| formula | symmetry | theory | result |
|---|---|---|---|
| IrSbTe | P2_1/c | r2SCAN meta-GGA | Vzz at the Ir nucleus -6.93 ×10²¹ V/m²; Ir-site field-gradient asymmetry parameter 0.77; Ir NQCC (absolute value) 137 MHz; maximum iridium nuclear quadrupole resonance (NQR) frequency 74.8 MHz |
| Mn2Pt6B | Fm-3m | r2SCAN meta-GGA | Vzz at the Pt nucleus -5.70 ×10²¹ V/m²; Pt-site field-gradient asymmetry parameter 0.00 |
| Ga2PdIrTi2 | P-6m2 | r2SCAN meta-GGA | Vzz at the Ir nucleus 30.8 ×10²¹ V/m²; Ir-site field-gradient asymmetry parameter 0.00 |
| CaPt4Si12 | Im-3 | r2SCAN meta-GGA | Vzz at the Pt nucleus 9.12 ×10²¹ V/m²; Pt-site field-gradient asymmetry parameter 0.00 |
| NbRuRhIr | Pmmm | r2SCAN meta-GGA | Vzz at the Ru nucleus -1.76 ×10²¹ V/m² |
| Bi4Pt | I4_1/a | r²SCAN+rVV10 | Vzz at the Pt nucleus 1.65 ×10²¹ V/m²; Pt-site field-gradient asymmetry parameter 0.00 |
| Pb3HgGd2 | Cmmm | r2SCAN meta-GGA | Vzz at the Hg nucleus -12.4 ×10²¹ V/m²; Hg-site field-gradient asymmetry parameter 0.77 |
| PtSc3C | Pm-3m | r2SCAN meta-GGA | Vzz at the Sc nucleus -12.4 ×10²¹ V/m²; Sc-site field-gradient asymmetry parameter 0.00; Sc NQCC (absolute value) 65.8 MHz; maximum scandium nuclear quadrupole resonance (NQR) frequency 14.1 MHz; Vzz at the Pt nucleus -0.39 ×10²¹ V/m²; Pt-site field-gradient asymmetry parameter 0.00 |